PBEsol run on famatinite-type Cu3SbSe4 finished: lattice constant a = 5.629 Å, lattice constant c = 11.21 Å [expt.: a = 5.654, c = 11.256 Å (298 K)]